Calculations on MnFeP2 (Pmc2_1) with r2SCAN+rVV10 yield a formation energy from the elements of -0.5 eV atom⁻¹.

Calculations on Lu2BC2 (I4/mmm) with r²SCAN yield a formation energy from the elements of -0.6 eV atom⁻¹.

With r²SCAN, we obtain for Sc6Ir7Ga16 (Fm-3m) a formation energy from the elements of -0.7 eV atom⁻¹.

With r²SCAN, we obtain for BeHgSi2As4 (I-4) a formation energy from the elements of -0.1 eV atom⁻¹.

Calculations on Y5BeS4 (I4/m) with r²SCAN yield a formation energy from the elements of -1.8 eV atom⁻¹.

With r2SCANh, we obtain for InAl2P3 (Imm2) a formation energy from the elements of -0.6 eV atom⁻¹.

With r²SCAN, we obtain for chalcopyrite CaGeN2 a formation energy from the elements of -0.8 eV atom⁻¹.

Calculations on AlSb (F-43m) with r²SCAN yield a formation energy from the elements of -0.3 eV atom⁻¹. Experimentally, AlSb (F-43m) has a formation enthalpy of -50.4 kJ/mol (298 K).

With r2SCAN+rVV10, we obtain for RbK2Ag3P2 (R-3m) a formation energy from the elements of -0.4 eV atom⁻¹.

Calculations on Mg2Te3O8 (C2/c) with r²SCAN yield a formation energy from the elements of -1.8 eV atom⁻¹.

With r2SCAN+rVV10, we obtain for K2Li2Te5 (Cmcm) a formation energy from the elements of -0.8 eV atom⁻¹.

Calculations on La2PtCu3 (Imm2) with r²SCAN yield a formation energy from the elements of -0.5 eV atom⁻¹.